* interstitial H in amorphous In-Ga oxide (In:Ga = 2:1), mean over sites: HISS + transition-state theory with r2SCAN prefactors (remark: a learned potential made the glass; not checked against measurements; in r2SCAN it would probably ionise first at some sites; leaves out hops that are too fast for the theory, which lowers the mean) lg(k/s⁻¹) for the lowest-barrier H jump from metal to metal at 400 °C in charge state -1 6.9
* ZrO$_2$ on SiO$_2$/Si(001), O vacancy (charge 0; 0.1 Å into the amorphous SiO2 from the Si/SiO2 interface at the channel's upper face; nearest its centre are Si at 1.3 Å, Si at 1.3 Å and O at 2.2 Å) in a stack: PBEsol on HSE06 geometries (remark: atoms' shifts narrowly missed their lab check; one small model of the interface) initial-state Si 2p binding energy shift due to the defect, for a single atom 3.6 Å from the defect centre 0.08 eV, average initial-state Si 2p BE shift due to the defect for 2 atoms 3.7 Å from its center -0.05 eV, initial-state O 1s binding energy shift due to the defect, for a single atom 3.8 Å from the defect centre 0.01 eV, average initial-state O 1s BE shift due to the defect for 3 atoms 3.9 Å from its center -0.02 eV, initial-state Si 2p binding energy shift due to the defect, for a single atom 4.2 Å from the defect centre -0.01 eV
* SiICH$_3$ adsorbed on the (010) surface of ScSi with mixed Sc/Si termination (lattice parameters c < a < b): rev-vdW-DF2 (remark: this method missed its lab check; some starts fell apart, so it may be short-lived) formation energy with CH$_4$(g), SiH$_4$(g), HI(g) and H$_2$(g) as reference species -0.15 eV
* reduced-density amorphous InGaZnO$_4$ (ρ = 4.75 g cm⁻³), O atom (bonded to 2 In and 1 Ga; 3.86 Å from the defect) at an O vacancy (charge +2; the missing O was bonded to 2 In and 1 Ga; nearest metals Ga at 2.1 Å, In at 2.3 Å, In at 3.2 Å, In at 3.2 Å and Zn at 4.0 Å): r²SCAN (remark: not checked against measurements; a learned potential made the glass; includes a lasting rearrangement of the glass; without the cell's charged background, about 0.2 eV higher per unit of positive charge; with the core hole its sign may differ) initial-state O 1s core-level binding energy shift relative to the O average in the defect-free film -0.23 eV, initial-state oxygen 1s core-electron binding energy minus that of the same atom without the defect 0.03 eV
* monoclinic HfO$_2$ (P2$_1$/c, no. 14), complex formed by W at the Hf position and La at the Hf position, charge +2, spin 1/2, about C1 symmetry, nucleus: Hf with 7 O at 2.00 to 2.57 Å, 2.19 Å from the atom with the most spin: PBEsol on HSE06 geometries (remark: the isotropic part lacks core polarization) isotropic hyperfine coupling constant of ¹⁷⁷Hf -17.4 MHz, dipolar ¹⁷⁷Hf hyperfine coupling constant T (A∥ = a$_{iso}$ + 2T) 1.12 MHz
* one extra water molecule, undissociated or as two hydroxyl groups, in amorphous In-Zn oxide with In:Zn = 2:1, charge 0, as two hydroxyls, with O bonded to In at 2.26 Å, In at 2.27 Å, In at 2.31 Å, and O bonded to Zn at 1.99 Å, In at 2.18 Å, Zn at 2.25 Å: r²SCAN (remark: a learned potential made the glass) harmonic wavenumber of the highest localised defect vibration (host immobilised) 3438 cm⁻¹, average Bader charge of those O atoms -1.27 e
* amorphous SiO2 with 2.1 OSiMe3 and 2.1 OH per nm², surface Si atom (bonded to O and 2 C, and to O of the adsorbate; 1.3 Å below the adsorbate-free surface's top heavy atom) beside reacted tBuCOOH (turned into C6H13O2 (with CH3 from the slab, on Si)), coverage 0.69 per nm²: r2SCAN ΔSCF on r2SCAN+rVV10 geometries (remark: its lab check passed, but had no case like this; one small patch, and a learned potential made the glass; the surface is metastable, as it has a lower form; other products may be lower) Si 2p3/2 BE (vs. E$_{vac}$ of the adsorbate-free surface, one-point calibration to experiment) 106.13 eV, Si 2p3/2 binding energy shift relative to the substrate peak -2.26 eV, initial-state component of the Si 2p3/2 binding energy shift with respect to the substrate line -2.00 eV, final-state component of the Si 2p3/2 CLS (referenced to the substrate line) -0.26 eV
* diffusion of the interstitial B along the (011) twin boundary in MnP-type NiSi: GGA-PBEsol (remark: not checked against measurements) energy barrier to migration along [100] 1.02 eV, energy barrier to migration along [01$\bar{1}$] 0.50 eV, lowest-direction migration energy relative to bulk -0.49 eV, migration barrier in the easiest direction minus the bulk's, plus the segregation energy -0.86 eV
* interstitial H in amorphous Al-Sn-Zn oxide (Al:Sn:Zn = 1:2:4), charge +1, as a hydroxyl whose O is bonded to Zn at 2.02 Å, Zn at 2.06 Å, Sn at 2.39 Å, with the next O 1.75 Å from H: r²SCAN (remark: a learned potential made the glass; this method's wavenumbers just missed their lab check) ω(O-H), harmonic stretch 3230 cm⁻¹, O-H bond length 0.990 Å, Bader charge of the hydrogen atom 0.61 e
* amorphous In-Ga-Zn oxide (In:Ga:Zn = 3:1:1), O atom (bonded to 2 In, 1 Ga and 1 Zn at 1.92 to 2.31 Å), defect-free, quenched sample 7: r²SCAN (remark: such values missed their lab check; a learned potential made the glass) electric quadrupole coupling constant C_Q of the O-17 nucleus 2.04 MHz, η$_Q$ 0.79
* hexagonal La$_2$O$_3$(0001) hydroxylated to 10.0 OH groups per nm², band of the antisymmetric deformation of CH3 bonded to Si (6 modes per cell) at the reacting site after the step O-H* + SiMe3(NMe2) → O-SiMe3* + HNMe2, cell area 1.2 nm²: GGA-PBEsol (remark: not checked against measurements; one of several forms of this termination; the product may have lower forms) infrared intensity per cell for polarization perpendicular to the surface 5.6 km/mol
* Ga2O3 (C2/m), β-gallia-type structure, axes b < c < a, β = 104°, in uniaxial strain normal to (010), lateral lattice held: RPBE (remark: past the first instability in r2SCAN) Cauchy stress at 9% tensile strain 19.6 GPa, Cauchy stress at 12% tensile strain 23.3 GPa, Cauchy stress at 15% tensile strain 25.6 GPa, Cauchy stress at 18% tensile strain 26.5 GPa, Cauchy stress at 19.6% tensile strain 26.6 GPa, Cauchy stress at 21% tensile strain 26.4 GPa
* a-In$_2$O$_3$, In atom (bonded to 6 O; 3.54 Å from the defect) at an O vacancy (charge 0; the missing O was bonded to 4 In; nearest metals In at 1.8 Å, In at 1.9 Å, In at 2.2 Å, In at 2.9 Å and In at 3.5 Å): r²SCAN (remark: not checked against measurements; a learned potential made the glass; it may ionize in a larger cell; with the core hole its sign may differ) initial-state In 1s core-level binding energy shift relative to the In average in the defect-free film -0.17 eV, initial-state indium 1s core-electron binding energy minus that of the same atom without the defect -0.02 eV
* initially bare amorphous Al2O3, after replacing 9.9 O per nm² by S, 1.11 nm² cell: r2SCAN+rVV10 (remark: a rebuilt layer, which a real surface needn't reach; from a provisional projection; one patch of a glass that a learned potential made; the slab may be too thin) ICOHP before modification, averaged over the intact back bonds between O and lifted surface Al bound to 3 added S -4.99 eV, ICOHP_avg of retained Al–O back bonds following the modification step (lifted surface Al coordinated by 3 introduced S) -4.69 eV
* bare Ta(110), reaction NMe2* + H* → HNMe2 (ligand's removal by adsorbed hydrogen; following HNMe2 → NMe2* + H*), 1.23 nm² cell: r2SCAN+rVV10 (remark: not checked against measurements) activation energy barrier (E$_a$) 1.99 eV, barrier for the back reaction of the adsorbed products 0.72 eV, energetic span δE, max(E$_j$ − E$_i$) with state j after state i, desorption included 2.71 eV
* 8-formula-unit perovskite SrHfO$_3$ cell containing 1 Zn and 2 Ta in place of Hf atoms, lowest-energy configuration in the search, zero-stress geometry, symmetry P$\bar{1}$: GGA-PBEsol (remark: not checked against measurements) lowest zone-centre optical mode frequency (40-atom cell, LO–TO splitting neglected) 62 cm⁻¹, highest long-wavelength optical phonon frequency (40-atom cell, no longitudinal-transverse splitting) 827 cm⁻¹
* bare (100) face of diamond, reconstructed 2×1 with symmetric dimers, surface C atom (bonded to H and 3 C; 0.1 Å above the adsorbate-free surface's top heavy atom) beside reacted EtSH (split into C2H5S (on C) and H (on C)), coverage = 0.99/nm2: r2SCAN ΔSCF on r2SCAN+rVV10 geometries (remark: its lab check passed, but had no case like this; other products may be lower) C 1s BE (vs. E$_{vac}$ of the adsorbate-free surface, one-point calibration to experiment) 290.45 eV, C 1s binding energy shift relative to the substrate peak -0.50 eV, initial-state component of the C 1s binding energy shift with respect to the substrate line -0.60 eV, final-state component of the C 1s CLS (referenced to the substrate line) 0.10 eV
* Si dangling bond backed by C_2O in the interface region of SiO$_2$ on the 3C-SiC(001) substrate, 0.7 Å into the 3C-SiC from interface 1: r²SCAN (remark: one site in one model; one charge is only metastable; the same calculation in HSE06 failed its lab check) transition level above valence band of 3C-SiC (0/-1) 2.51 eV
* reaction Co(EtCp)2(g) + 5 (CH3)3CNH2(g) → Co(s) + 5 CH3C(CH2)NH2(g) + 19/2 C2H4(g): r2SCAN+rVV10//rev-vdW-DF2 (remark: this method missed its lab check, putting depositions too far uphill) electronic contribution to the reaction energy 12.12 eV, reaction Gibbs energy at 200 °C with all gaseous species at partial pressures of 1 bar 4.28 eV, reaction Gibbs energy at 300 °C with all gaseous species at partial pressures of 1 bar 2.81 eV, reaction Gibbs energy at 400 °C with all gaseous species at partial pressures of 1 bar 1.37 eV
* Rh (Fm$\bar{3}$m, no. 225), solute element Ru at the (111)-oriented free surface, Ru adatom attached to the close-packed B-type step (triangular microfacet) of unreconstructed vicinal (332), terrace width 12.3 Å, one Ru per 8.0 Å of step: GGA-PBEsol atomic magnetic moment of ruthenium 0.7 μ_B
* zincite (OZn), complex formed by a Zn vacancy and Ga at the Zn position, overall spin moment 2 μB when the defect charge is +1, 1 μB when it is 0: r²SCAN (remark: less sure for a partly filled level; one charge would lose its carrier to a band; this method missed its lab check) (+/0) CTL above the VBM -0.12 eV, (+/0) CTL below the CBM 1.37 eV
* initially bare MgO(100), then modified (O replaced by 2 F: 11.4 per nm²), recoil ejection of O from the surface, kick along the outward normal to the O atom, which has 4 O-Mg bonds to the surface and lies 2.09 Å below the highest atom, 1.41 nm² cell at 0 K: PBEsol on r2SCAN geometries (remark: not checked against measurements) unrelaxed binding energy of O (cost of removal as a neutral atom, all atoms fixed) 9.76 eV
* amorphous In-Ga-O with In:Ga = 3:1, O atom (neighbours Ga at 1.85 Å (which has 4 O), Ga at 1.88 Å (5 O), In at 2.30 Å (6 O), In at 2.44 Å (6 O)), quenched sample no. 8, free of defects, convolved with a 1 eV broadening function, energies calibrated on the observed peak of ZnO: r2SCAN with a full core hole (remark: not checked against measurements; a learned potential made the glass) peak absorption cross section at the oxygen K edge (1st peak out of 4) 1.25 Mb, O K-edge XAS peak cross-section (peak 2 of 4) 0.73 Mb, O K-edge NEXAFS cross section at the 3rd of 4 maxima 0.86 Mb, O K-edge absorption cross section at the 4th of 4 peaks 0.38 Mb
* amorphous In-Ga-Zn oxide (In:Ga:Zn = 2:1:3), O atom (bonded to 1 In and 3 Zn at 1.93 to 2.14 Å), defect-free, quenched sample 5: HSE06 on r2SCAN geometries (remark: such values missed their lab check; a learned potential made the glass) electric quadrupole coupling constant C_Q of the O-17 nucleus -1.58 MHz
* wurtzite AlN (P63mc), Re on Al's site, net spin 1 μB at charge +1 and 0 μB at charge 0: r²SCAN offset ΔQ of the potential energy curve minima for charge states +1 and 0 1.99 amu^½ Å, maximum atomic displacement between charge states +1 and 0 0.13 Å
* gaseous NbO(NH2)2, name: diamidooxoniobium: G0W0@ωB97X-D3(BJ)//ωB97X-D3(BJ) (remark: not checked against measurements) binding energy of occupied level 1 counted down from the HOMO, degenerate levels counted once 7.3 eV, binding energy of occupied level 2 counted down from the HOMO, degenerate levels counted once 10.0 eV, binding energy of occupied level 3 counted down from the HOMO, degenerate levels counted once 10.6 eV, binding energy of occupied level 4 counted down from the HOMO, degenerate levels counted once 11.1 eV, binding energy of occupied level 5 counted down from the HOMO, degenerate levels counted once 11.8 eV, binding energy of occupied level 6 counted down from the HOMO, degenerate levels counted once 11.8 eV
* wurtzite CdS (P6$_3$mc, no. 186), Mn at the Cd position: HSE (remark: this method missed its lab check) sole stable charge state 0.00 e
* Si(100)-(2×1), with one H on each dimer atom, reaction Si-H* + Si(OEt)4 → Si-OEt* + SiH(OEt)3 (ligand's swap with surface hydrogen), 1.18 nm² cell: HSE06-D3(BJ)//r2SCAN+rVV10 (remark: its k-points omit Γ, so the gap may be too wide) post-reaction slab LUMO (vs. vacuum, any volatile product removed) -3.14 eV
* shorted KNbO$_3$-based FeCAP (P4mm phase, (001) orientation) with Pt(001) electrodes, 16 cation layers, NbO$_2$-terminated bottom and KO-terminated top, fcc Pt strained to match the film, abrupt interfaces, single domain, polarization up after spontaneous reversal from down: r2SCAN+rVV10 (remark: not checked against measurements; a band edge is near the Fermi level in r2SCAN+rVV10, so carriers may spill into the film) zero-field P$_⊥$ of the film-center structure 37.9 μC/cm², D at the film center 38.0 μC/cm²
* amorphous In-Ga-Zn-O (In:Ga:Zn = 1:2:1), O atom (bonded to 2 Ga and 1 Zn; 2.76 Å from the defect) at an O vacancy with one H 2.4 Å away (charge -1; as H on metal; the missing O was bonded to 3 Ga; the metals nearest to the vacant site are Ga at 1.4 Å, Zn at 2.0 Å, Ga at 2.3 Å, Zn at 3.0 Å and Ga at 3.2 Å): r²SCAN (remark: not checked against measurements; a learned potential made the glass; metals trap two of the electrons, and in HSE06 such forms are almost never as stable as charge +1; without the cell's charged background, about 0.2 eV higher per unit of positive charge; with the core hole its sign may differ) initial-state O 1s core-level binding energy shift relative to the O average in the defect-free film -0.21 eV, initial-state oxygen 1s core-electron binding energy minus that of the same atom without the defect 0.35 eV
* the reaction Ti(N(CH3)2)2Cl2* → Ti(N(CH3)2)Cl2* + N(CH3)2* on Si-terminated C49-TiSi2(021) (axes a < c < b): RPBE//rev-vdW-DF2 (remark: the reactant is unbound in this method, so this means little) E$_a$ from the adsorbed reactant 0.41 eV
* CN$_4$Si$_2$ (Aea2, no. 41), W interstitial: G₀W₀@r2SCAN + r2SCAN relaxation energies (remark: a lower state may be missing; spin-orbit coupling matters here, and is left out; less sure for a partly filled d or f shell; the host's gap may be too narrow; not converged with the cell's size; not checked against measurements) (+/0) CTL above the VBM 2.45 eV, (0/-) CTL above the VBM 4.57 eV